the conversion of aqueous [Co(H2O)6]²⁺ to [Co(CN)(H2O)5]⁺ by uptake of CN⁻ and loss of H2O (ligand, in any protonation state: cyanide) was studied in r²SCAN-D4/SMD//B3LYP-D4 with no outer waters (remark: the same calculation in ωB97M-V/SMD missed its lab check; the method's mean absolute error on like measurements is 8.8 log units), where its log10 of the binding constant at 25 °C equals 11.8.

Within HSE06 on r²SCAN geometries, an O atom (bonded to 2 In and 2 Ga at 2.05 to 2.17 Å) in amorphous indium-gallium oxide (1:2 In:Ga) (quenched sample no. 1, free of defects) (remark: such values missed their lab check; a learned potential made the glass) is found to have a quadrupole coupling C_Q of ¹⁷O of -2.44 MHz.

Al_S in free-standing monolayer 2H-MoS2 was studied in dielectric-dependent range-separated hybrid r²SCAN, where its most stable charge with Fermi level in mid gap equals 0.00 e, its highest stable charge equals 1 e and its lowest stable charge equals -1 e.

the gas-phase silylation Ru(Me-amd)2(CO)2 + SiH4 → Ru(Me-amd)(SiH3)(CO)2 + HMe-amd (HMe-amd: N,N'-dimethylacetamidine, Me-amd: N,N'-dimethylacetamidinate) was studied in transition-state theory with Eckart tunneling on PW6B95-D3(BJ)//ωB97X-D3(BJ) (remark: not checked against measurements), where its log10 of the rate constant in cm³ molecule⁻¹ s⁻¹ (100 °C, high-pressure limit) equals -23.4, its log10 of the rate constant in cm³ molecule⁻¹ s⁻¹ (200 °C, high-pressure limit) equals -21.5, its log10 of the rate constant in cm³ molecule⁻¹ s⁻¹ (300 °C, high-pressure limit) equals -20.2 and its log10 of the rate constant in cm³ molecule⁻¹ s⁻¹ (400 °C, high-pressure limit) equals -19.2.

Within DFT-PBEsol, wurtzite GaN with Ti on 12.5% of the cation sites and compensating vacancies on 4.17% of the cation sites (stress-free, one quasi-random Ga40Ti6N48 cell, uniform polarization reversal through the layered hexagonal structure) (remark: not checked against measurements) is found to have a switching barrier of 316.3 meV per formula unit, an energy of the reversed state relative to the start, with the dopants left in place of 20.8 meV per formula unit and a spontaneous polarization (half the charge switched along c) of 131.4 μC/cm².

Within transition-state theory on optB88-vdW//r²SCAN+rVV10, tetrakis(dimethylamido)hafnium adsorbed on a full inhibitor layer of benzenethiol (bound by PhSH + OH* → C6H5S* + H2O; 4.2 per nm²), less one molecule per cell, on amorphous HfO2 with 6.7 OH per nm² (1.19 nm² cell, gas at 10 Pa) (remark: not checked against measurements; one patch of a glass that a learned potential made; with estimated vibrations) is found to have a log10 of the equilibrium fractional coverage by the intact molecule, ignoring reactions (250 °C) of -5.0.

the reaction in water in which HO2⁻ oxidizes the Ge-H bond of Ge(SiH3)F2-H (a molecular model of SiGe) (stepwise oxidative pathway, 1 M etchant, 3 added explicit waters) was studied in ωB97M-V/SMD//B3LYP-D4 (remark: this method missed its lab check), where its Gibbs energy of the reactant complex relative to the separated reactants (25 °C) equals 10.5 kJ/mol, its Gibbs energy of the intermediate relative to the separated reactants (adduct, 25 °C) equals -32.2 kJ/mol and its Gibbs energy of the product complex relative to the separated reactants (25 °C) equals -433.1 kJ/mol.

Within DFT-HSE06, substitutional N at the O site in amorphous InGaZnO4 (oxygen site, original nearest neighbors: Ga 2.02 Å, In 2.11 Å, In 2.16 Å, In 2.29 Å) (remark: a learned potential made the glass; not checked against measurements, and a related check on crystals missed; a single hole may be bound too weakly; one site in one model; includes a lasting rearrangement of the glass) is found to have a transition level below conduction band (+1/0) of 0.74 eV and a transition level above valence band (+1/0) of 1.91 eV.

Within DFT-PBEsol, B2 AuMg (No. 221) (remark: not checked against measurements) is found to have a product ρλ of resistivity and mean free path (constant mean free path) of 8.69 ×10⁻¹⁶ Ω m².

P_{Y} in Al3YN4 (No. 8) (atomically ordered alloy) was studied in r²SCAN with HSE06 band edges (remark: the host's gap may be too narrow), where its transition level above valence band (+2/0) equals 3.50 eV and its transition level below conduction band (+2/0) equals 0.21 eV.

A Cl atom (bonded to Si of the surface) of reacted BCl3 (split into CH3BCl2 (with CH3 from the slab, with no bond to the surface) and Cl (on Si)) on non-crystalline SiO2 carrying 4.1 Si-CH3 terminations per nm² of surface (surface coverage 0.69 nm⁻²) was studied in PBEsol ΔSCF on r²SCAN+rVV10 geometries (remark: its lab check passed, but had no case like this; one small patch, and a learned potential made the glass; other products may be lower), where its core-level Cl 2p3/2 binding energy (from the vacuum level of the adsorbate-free surface, calibrated to one measured line) equals 204.84 eV.

the gas-phase electron-impact dissociative ionization MoOCl3 + e⁻ → Cl⁺ + MoOCl2 + 2e⁻ was studied in r²SCAN-D4//ωB97X-D3(BJ) (remark: not checked against measurements), where its thermochemical threshold energy at 0 K equals 16.60 eV.